Compound; Space group; Method; Formation energy [eV per atom]
KSbS; P21/m; GGA-PBEsol; -0.63